Simulation summary

| formula | space group | case | theory | remark | result |
|---|---|---|---|---|---|
| Cd6Si2N | Fm-3m | on the lattice of Mg6Si2N | r2SCAN meta-GGA | - | density of states within about 0.2 eV of the Fermi level 0.253 states/eV per atom |
| Ba-Li-Mg compound BaLiMg₂ | P4/mmm, #123 | - | DFT (PBEsol) | - | density of states within about 0.2 eV of the Fermi level 0.996 states/eV per atom; mean Fermi velocity 3.860 10⁵ m/s; elastic constant C11 39.61 GPa; elastic constant C12 -0.36 GPa; elastic constant C13 10.51 GPa; elastic constant C33 18.68 GPa |
| GeV₂S₄Se₂ | P3̄m1, #164 | - | r²SCAN+rVV10 | - | density of states within about 0.2 eV of the Fermi level 0.311 states/eV per atom; spin polarisation near the Fermi level 79.54 %; shear modulus (Hill average) 22.08 GPa; Young's modulus (Hill average) 56.09 GPa; elastic constant C11 125.8 GPa; elastic constant C12 55.76 GPa |
| PtAg3 | Pm-3m | +1% uniaxial strain along [111] | MS-PBEl | - | density of states within about 0.2 eV of the Fermi level 0.338 states/eV per atom; mean Fermi velocity 8.371 10⁵ m/s; energy relative to the unstrained cell 0.640 meV/atom; uniaxial stress, positive in tension 1.413 GPa |
| V-Pd compound VPd₅ | Cmmm, #65 | - | DFT-LDA | - | density of states within about 0.2 eV of the Fermi level 1.113 states/eV per atom; spin polarisation near the Fermi level 21.21 %; largest spin moment on one atom 0.470 μB |
| niobium titanium germanide (NbTiGe₂) | P2/m, #10 | - | GAM | - | density of states within about 0.2 eV of the Fermi level 0.591 states/eV per atom; mean Fermi velocity 4.195 10⁵ m/s; Drude plasma energy (mean over directions) 5.199 eV; resistivity times mean free path, ρλ (mean over directions) 10.53 10⁻¹⁶ Ω m² |
| tungsten titanium nitride (WTi₅N₃) | P3m1, #156 | - | HSE06 hybrid DFT | - | density of states within about 0.2 eV of the Fermi level 0.445 states/eV per atom |
| ZrNbN2 | P4/mmm | +3.38% shear strain between [110] and [001] | optB88-vdW | - | density of states within about 0.2 eV of the Fermi level 0.464 states/eV per atom; mean Fermi velocity 7.991 10⁵ m/s; energy relative to the unstrained cell 3.885 meV/atom; shear stress 3.442 GPa |
| Bi₂AsN | P4/mmm, #123 | keeping the Y₂AsN lattice | TASK | - | density of states within about 0.2 eV of the Fermi level 0.187 states/eV per atom; mean Fermi velocity 6.361 10⁵ m/s |
| tantalum sulfide (TaS₂) | R3̄m, #166 | - | OFR2 | - | density of states within about 0.2 eV of the Fermi level 0.528 states/eV per atom; mean Fermi velocity 5.045 10⁵ m/s |
| InHfSb | P4/nmm | - | HSE06 hybrid DFT | - | density of states within about 0.2 eV of the Fermi level 0.262 states/eV per atom; elastic constant C11 89.52 GPa; elastic constant C12 100.1 GPa; elastic constant C13 49.23 GPa; elastic constant C33 170.4 GPa; elastic constant C44 37.71 GPa |
| Ca-Ag-Ga compound CaAg₃Ga | I4mm, #107 | - | optB86b-vdW | - | density of states within about 0.2 eV of the Fermi level 0.427 states/eV per atom |
| Ca2Pd2Sn | Immm | - | DFT (PBEsol) | - | density of states within about 0.2 eV of the Fermi level 0.507 states/eV per atom; shear modulus (Hill average) 29.99 GPa; Young's modulus (Hill average) 78.94 GPa; Drude plasma energy (mean over directions) 4.593 eV; resistivity times mean free path, ρλ (mean over directions) 15.86 10⁻¹⁶ Ω m²; Poisson's ratio (Hill average) 0.316 |
| MgNiTh2N4 | Pmm2 | - | SCAN | - | density of states within about 0.2 eV of the Fermi level 0.186 states/eV per atom |
| calcium manganese arsenide (CaMn₂As₂) | P3̄m1, #164 | - | r²SCAN+SOC | not the ground state | density of states within about 0.2 eV of the Fermi level 0.293 states/eV per atom; largest spin moment on one atom 4.365 μB; largest orbital moment on one atom, in size 0.006 μB |
| Mn-Cu-Ga compound MnCu₂Ga | Fm3̄m, #225 | - | OFR2 | - | density of states within about 0.2 eV of the Fermi level 0.313 states/eV per atom; mean Fermi velocity 7.926 10⁵ m/s; spin polarisation near the Fermi level 0.36 %; largest spin moment on one atom 3.584 μB |
| Sc₃As₂S | P3̄m1, #164 | (0001) in-plane biaxial strain of +3.6%, no out-of-plane cell relaxation | HSE06 hybrid DFT | - | density of states within about 0.2 eV of the Fermi level 0.271 states/eV per atom; energy relative to the unstrained cell 33.03 meV/atom; mean in-plane stress, positive in tension 6.978 GPa |
| cerium iron germanide (CeFeGe₃) | I4mm, #107 | - | LDA (VWN) | doubtful: the average over energy may be far from the value at the Fermi level itself, and can even change the other way | density of states within about 0.2 eV of the Fermi level 1.194 states/eV per atom |
| magnesium platinum silver antimonide (MgPt₄AgSb) | P4/mmm, #123 | - | r²SCAN+SOC | - | density of states within about 0.2 eV of the Fermi level 0.264 states/eV per atom |
| Hf2Ga | I4/mmm | - | optB86b-vdW | - | density of states within about 0.2 eV of the Fermi level 0.449 states/eV per atom; mean Fermi velocity 5.234 10⁵ m/s |
| TaPt₂SSe₅ | P3m1, #156 | under biaxial strain of +0.8% in the (0001) plane | HSE06+D3(BJ) | - | density of states within about 0.2 eV of the Fermi level 0.229 states/eV per atom; energy relative to the unstrained cell 1.568 meV/atom; mean in-plane stress, positive in tension 1.551 GPa |
| Rh2PdZn3 | P4/mmm | - | r2SCAN meta-GGA | - | density of states within about 0.2 eV of the Fermi level 0.369 states/eV per atom; Drude plasma energy (mean over directions) 5.686 eV; Drude plasma energy (in the basal plane) 5.951 eV; Drude plasma energy (along c) 5.115 eV; resistivity times mean free path, ρλ (mean over directions) 11.20 10⁻¹⁶ Ω m²; resistivity times mean free path, ρλ (in the basal plane) 10.14 10⁻¹⁶ Ω m² |
| WC-type HfS | P6̄m2, #187 | under biaxial strain of +1.2% in the (112̄0) plane | BLYP | - | density of states within about 0.2 eV of the Fermi level 0.076 states/eV per atom; energy relative to the unstrained cell 3.870 meV/atom; mean in-plane stress, positive in tension 2.885 GPa |
| BaAuGa2Si | I4mm | - | MS2 | - | density of states within about 0.2 eV of the Fermi level 0.406 states/eV per atom |